We ran vdW-DF2 on the sodium scandium sulfide NaScS2 (P3m1) and found that its onset of strong absorption (10 per μm) is 2.438 eV, its reflectance at 589 nm is 26.53 %, its refractive index at 589 nm is 3.124, its extinction coefficient at 589 nm is 0.003, its refractive index at 193 nm is 1.311 and its extinction coefficient at 193 nm is 0.996.

We ran r²SCAN+D4 on In2SeS (P2/m) (1 + 1 superlattice) and found that its onset of strong absorption (10 per μm) is 2.107 eV, its reflectance at 589 nm is 35.28 %, its refractive index at 589 nm is 3.867, its extinction coefficient at 589 nm is 0.464, its refractive index at 193 nm is 1.727 and its extinction coefficient at 193 nm is 2.003.

We ran TM on SnPb3Se2Te2 (Cm) and found that its onset of strong absorption (10 per μm) is 1.215 eV, its reflectance at 589 nm is 62.47 %, its refractive index at 589 nm is 5.934, its extinction coefficient at 589 nm is 3.894, its refractive index at 193 nm is 1.043 and its extinction coefficient at 193 nm is 1.759.

We ran mBEEF on Ag2SiTeSe2 (Cmc21) and found that its onset of strong absorption (10 per μm) is 2.103 eV, its reflectance at 589 nm is 30.03 %, its refractive index at 589 nm is 3.353, its extinction coefficient at 589 nm is 0.469, its refractive index at 193 nm is 1.992 and its extinction coefficient at 193 nm is 1.587.

We ran TASK on delafossite copper(I) aluminate (R-3m) and found that its onset of strong absorption (10 per μm) is 3.352 eV, its reflectance at 589 nm is 14.93 %, its refractive index at 589 nm is 2.260, its extinction coefficient at 589 nm is 0.000, its refractive index at 193 nm is 1.617 and its extinction coefficient at 193 nm is 0.445.

When the silver scandium sulfide AgScS2 (I-42d) is calculated with r²SCAN, the onset of strong absorption (10 per μm) is 2.774 eV, the reflectance at 589 nm is 22.82 %, the refractive index at 589 nm is 2.829, the extinction coefficient at 589 nm is 0.000, the refractive index at 193 nm is 1.826 and the extinction coefficient at 193 nm is 1.186.

We ran r²SCANh on PbSeS (P21212) (2 + 2 superlattice) and found that its onset of strong absorption (10 per μm) is 1.577 eV, its reflectance at 589 nm is 29.03 %, its refractive index at 589 nm is 3.079, its extinction coefficient at 589 nm is 0.845, its refractive index at 193 nm is 1.631 and its extinction coefficient at 193 nm is 1.935.

When lanthanum(III) sulfide (La2S3) (P21/m) is calculated with HLE17, the onset of strong absorption (10 per μm) is 1.772 eV, the reflectance at 589 nm is 29.32 %, the refractive index at 589 nm is 3.074, the extinction coefficient at 589 nm is 0.895, the refractive index at 193 nm is 2.500 and the extinction coefficient at 193 nm is 1.638. In experiments on La2S3 (phase not stated), the refractive index is 2.85 (at 589 nm).

We ran MS-PBEl on the cerium zirconium sulfide CeZrS4 (P4/mmm) (1 + 1 superlattice) and found that its onset of strong absorption (10 per μm) is 1.350 eV, its reflectance at 589 nm is 40.90 %, its refractive index at 589 nm is 3.259, its extinction coefficient at 589 nm is 1.980, its refractive index at 193 nm is 2.026 and its extinction coefficient at 193 nm is 1.500.